Measurements on InN (P63mc) find an electron affinity of 5.8 eV (approximate value).
Task: estimate the HSE06 result for wurtzite indium nitride (10-10) [P6_3mc] (9.2 Å film).
Answer: E_vac − E_CBM 4.7 eV

Task: estimate the WC result for a (0001) film of Ag (about 7 Å thick, with Au for the outermost Ag) (remark: doubtful).
Answer: WF 5.2 eV

Task: estimate the PBEsol result for Mn at the Co position (next to 2 Co, 6 Ni and 4 Pt) in Ni3Pt2Co3 [Pmmm] (1 in 12).
Answer: density of electronic states g(E) within roughly 0.4 eV on either side of the Fermi level 1.205 states/eV per atom, spin polarization near EF -54.80 %, net spin magnetic moment per cell 34.88 μ_B and highest spin magnetic moment among all atomic sites 3.231 μ_B

Task: estimate the PBE+rVV10L result for CuCo [P-3m1].
Answer: density of electronic states g(E) within roughly 0.4 eV on either side of the Fermi level 0.778 states/eV per atom, spin polarization near EF -57.21 % and highest spin magnetic moment among all atomic sites 1.688 μ_B

Q: What does PBEsol give for ordered TiGe0.5Si1.5 [C2]?
A: The cell length a is 4.821 Å, the cell length b is 8.264 Å and the c lattice constant is 4.911 Å.

Task: estimate the RPBE result for Sn5Li2 (100) [P4/mbm] (15.3 Å film) (remark: doubtful: it includes the strain energy of another functional's geometry).
Answer: E_surf 0.4 J/m2

Task: estimate the PBE result for WNbSi4 (010) [Cmmm] (12.1 Å film).
Answer: E_surf 2.1 J/m2

Experimentally, SiO2 (amorphous) has an ionisation energy of 9.4 eV.
Q: What does HSE06 give for the (110) face of orthorhombic tridymite (silica) [C222_1] (13.2 Å film)?
A: The ionization potential (IP) is 7.6 eV.

Q: What does PBEsol give for NiPdGe2 [Pmn2_1]?
A: The density of electronic states g(E) within roughly 0.2 eV on either side of the Fermi level is 0.308 states/eV per atom.

Task: estimate the PBE result for Mo at the vanadium position in orthorhombic chromium vanadate [Cmcm] (16.7% Mo).
Answer: cell length a 5.619 Å, cell length b 8.397 Å, c lattice constant 6.121 Å, mean distance between the dopant and its 4 nearest neighbours 1.798 Å and volumetric strain based on volume per atom 1.404 %

Task: estimate the PET-OMAD-S (machine-learned potential) result for the (11-20) surface of InGaAsSb [P3m1] (8.7 Å film).
Answer: E_surf 0.3 J/m2

Q: What does SCAN give for a sheet of Bi2Te2Se [R-3m] (2 layers)?
A: The ionization potential (IP) is 5.2 eV.

Task: estimate the rev-vdW-DF2 result for a sheet of GeTiO3 [R-3] (1 layer).
Answer: cleavage energy Ecl 0.2 J/m2

Q: What does HSE03 give for a sheet of Ga6Te3Se2S (remark: doubtful: it includes the strain energy of another functional's geometry)?
A: The enthalpy of mixing from the two-dimensional end members Ga2TeSe and Ga2TeS of the same structure type is -1.792 meV/atom.

Q: What does PBE give for a neutral Ru-site vacancy (site 2 of 2) in Ru2Si [Pnma] (24-atom cell, Ru-rich) (remark: doubtful: it includes the strain energy of another functional's geometry)?
A: The E_f is 1.4 eV.

Task: estimate the r2SCAN+rVV10 result for Ir at the Rh position (site 3 of 3) in Rh6YLaB2 [P4/mmm] (16.7% Ir) (remark: doubtful).
Answer: density of electronic states g(E) within roughly 0.4 eV on either side of the Fermi level 0.509 states/eV per atom

Q: What does SCAN give for an atomically thin sheet of BiMnSbTe4 [R3m] (1 layer)?
A: The highest spin magnetic moment among all atomic sites is 4.307 μ_B.

Task: estimate the r²SCAN result for B20 AlPt (001) (7.4 Å film) (remark: doubtful: it includes the strain energy of another functional's geometry).
Answer: E_surf 1.5 J/m2

Task: estimate the PET-OMat-S (machine-learned potential) result for PtK2Si2 [P-3m1].
Answer: formation enthalpy 0.0 eV per atom

Task: estimate the r²SCAN result for AlGa2In2As5 (11-20) [R3m] (4.1 Å film) (remark: doubtful: it includes the strain energy of another functional's geometry).
Answer: E_surf 0.5 J/m2

Task: estimate the RPBE result for a (10-10) film of SnCu (about 7 Å thick, with Ta for the outermost Sn).
Answer: calculated Eg 0.0 eV

Task: estimate the optB88-vdW result for the (100) surface of InAg3 [I4/mmm] (6.3 Å film) (remark: doubtful: the k-mesh, or the interpolation on it, may be too coarse).
Answer: density of electronic states g(E) within roughly 0.2 eV on either side of the Fermi level 0.267 states/eV per atom

Q: What does PBE give for a neutral Sb antisite on the S site (next to 1 Bi and 2 Sb) in a sheet of BiSbS3 (20-atom cell, from the pure elements)?
A: The E_f is 1.3 eV.

Q: What does AM05 give for neutral H in an interstitial position in tungsten trioxide (WO3) [Cmcm] (32-atom cell)?
A: The net spin magnetic moment per cell is 1 μ_B and the highest spin magnetic moment among all atomic sites is 0.367 μ_B.